At the rev-vdW-DF2//r²SCAN+rVV10 level, the reaction HfCp(NMe2)3 → C11H22HfN3* + H* (by C-H scission; HfCp(NMe2)3 = (cyclopentadienyl)tris(dimethylamido)hafnium) at a full inhibitor layer of (dimethylamino)dimethyl(octyl)silane (bound by SiMe2(nOct)(NMe2) → SiC11H26N* + CH3*; 1.3 per nm²) on clean W(110) surface (supercell area of 1.48 nm²) (remark: not checked against measurements; an unconfirmed saddle) shows a TS energy relative to separated reactants of 0.44 eV, a reaction barrier from the adsorbed state of 1.27 eV and a ΔETS = ETS(with inhibitor) − ETS(without inhibitor), best site on each surface of 3.11 eV. According to r²SCAN+rVV10, the reaction Hf(NMe2)4 → Hf(NMe2)3* + NMe2* (Hf(NMe2)4 = tetrakis(dimethylamido)hafnium) at a full inhibitor layer of butyltrihydroxysilane (bound by Si(nBu)(OH)3 → SiC4H11O3* + ½ H2; 5.1 per nm²) on clean Ru(0001) surface (supercell area of 1.57 nm²) (remark: not checked against measurements; a surface atom is drawn up, over an unknown barrier; from a constrained structure, not a true saddle; includes a rearrangement of the surface; the inhibitors move aside, over an unknown barrier) has a TS energy relative to separated reactants of 5.94 eV, a reaction barrier from the adsorbed state of 6.61 eV and a ΔETS = ETS(with inhibitor) − ETS(without inhibitor), best site on each surface of 9.13 eV. At the r²SCAN+rVV10 level, the reaction [C5H7O2]* + Ru(chd)(CO)3 → [C5H7O2]Ru(chd)(CO)2* + CO (Ru(chd)(CO)3 = tricarbonyl(1,3-cyclohexadiene)ruthenium) at a full inhibitor layer of acetylacetone (enol) (bound by Hacac → C5H7O2* + ½ H2; 2.7 per nm²), less one molecule per cell, on bare Cu(111) (1.48 nm² cell) (remark: not checked against measurements; from a constrained structure, not a true saddle) shows a TS energy relative to separated reactants of -0.16 eV and a reaction barrier from the adsorbed state of 1.14 eV. According to r²SCAN+rVV10, the reaction O-H* + ZrCl4 → O-ZrCl3* + HCl at a full inhibitor layer of (dimethylamino)trimethylsilane (bound by SiMe3(NMe2) + H* → SiC3H9* + C2H7N; 2.5 per nm²) on a-HfO2 (6.7 OH/nm²) (supercell area of 1.19 nm²) (remark: not checked against measurements; one patch of a glass that a learned potential made) has a TS energy relative to separated reactants of -0.31 eV, a reaction barrier from the adsorbed state of 0.92 eV, a ΔETS = ETS(with inhibitor) − ETS(without inhibitor), best site on each surface of 1.37 eV, a ΔEr for forming the adsorbed products from the non-interacting reactants of -0.57 eV and a ΔE_rxn (separated reactants → separated products) of -0.32 eV. According to optB88-vdW//r²SCAN+rVV10, the reaction Ru(CO)3(dmbd·H)* + H2 → Ru(CO)2(dmbd·H)(H2)* + CO on TiN(111), with a full layer of O in the places of the next N, and H on one O in three, carrying the product of O-H* + Ru(dmbd)(CO)3 → O-Ru(CO)3(dmbd·H)* (0.93 nm² cell) (remark: not checked against measurements) has a TS energy relative to separated reactants of 0.44 eV and a ΔE_rxn (separated reactants → separated products) of 0.73 eV. At the optB88-vdW//r²SCAN+rVV10 level, the reaction O-H* + GaMe3 → O-GaMe2* + CH4 (GaMe3 = trimethylgallium) at a full inhibitor layer of (dimethylamino)trimethylsilane (bound by SiMe3(NMe2) + H* → SiC3H9* + C2H7N; 2.8 per nm²) on a-SiO2 (4.1 OH/nm²) (supercell area of 1.45 nm²) (remark: not checked against measurements; one patch of a glass that a learned potential made; the slab has a lower form) shows a TS energy relative to separated reactants of 0.97 eV, a reaction barrier from the adsorbed state of 1.66 eV, a ΔETS = ETS(with inhibitor) − ETS(without inhibitor), best site on each surface of 1.45 eV, a ΔEr for forming the adsorbed products from the non-interacting reactants of -0.67 eV and a ΔE_rxn (separated reactants → separated products) of -1.03 eV.